First-principles data

Formula	Symmetry	System	Functional	Remark	Result
HfTaSi	-	slab cut parallel to the (001) plane, thickness t ≈ 7 Å (ordered-cell indices), Ti substitution at the outermost Hf sites	DFT-HSE06	-	density of states within about 0.2 eV of the Fermi level 0.555 states/eV per atom
Sc4PdIn3	-	slab cut parallel to the (110) plane, thickness t ≈ 9 Å (ordered-cell indices), Ga substitution at the outermost In sites	DFT-PBEsol	-	density of states within about 0.2 eV of the Fermi level 0.869 states/eV per atom
AgNiO2	-	slab cut parallel to the (100) plane, thickness t ≈ 10 Å (ordered-cell indices), S substitution at the outermost O sites	DFT-PBEsol	-	density of states within about 0.2 eV of the Fermi level 0.538 states/eV per atom; spin polarisation near the Fermi level -36.95 %; largest spin moment on one atom 0.409 μB
SrCaRhGa	R3m, no. 160	(11-20) surface plane, 4.3 Å thin film	DFT-PBEsol	doubtful	density of states within about 0.2 eV of the Fermi level 0.538 states/eV per atom
Sc5Cu4Al	-	slab cut parallel to the (101) plane, approximately 13 Å thick, {510} in cubic notation, with silver replacing the outermost copper	DFT-r2SCAN	-	density of states within about 0.2 eV of the Fermi level 0.648 states/eV per atom; spin polarisation near the Fermi level 0.51 %; largest spin moment on one atom 0.346 μB
Ti4MoBi	C2/m	(010) surface, 6.8 Å film	MS-B86bl	-	density of states within about 0.2 eV of the Fermi level 1.168 states/eV per atom
BaLa3	P4/mmm, no. 123	(110) surface plane, 5.2 Å thin film	HISS	-	density of states within about 0.2 eV of the Fermi level 1.220 states/eV per atom
BaCaCu2Si2	P-3m1, no. 164	(11-20) surface plane, 4.1 Å thin film	DFT-r2SCAN	-	density of states within about 0.2 eV of the Fermi level 0.903 states/eV per atom
AuGa	-	(10-10) film, about 10 Å thick, with In for the outermost Ga	DFT (LDA)	-	density of states within about 0.2 eV of the Fermi level 0.412 states/eV per atom
AgCu4Zn5	P4/mmm, no. 123	(101) surface plane, 11.2 Å thin film	DFT-PBEsol	-	density of states within about 0.2 eV of the Fermi level 0.266 states/eV per atom
VAgAl2	P4/mmm	(110) surface, 5.8 Å film	r2SCAN+D3(BJ)-ATM	doubtful	density of states within about 0.2 eV of the Fermi level 0.518 states/eV per atom; spin polarisation near the Fermi level -15.86 %; largest spin moment on one atom 1.980 μB
Mg8Bi	I4/mmm, no. 139	(100) surface plane, 9.7 Å thin film	optB86b-vdW	-	density of states within about 0.2 eV of the Fermi level 0.447 states/eV per atom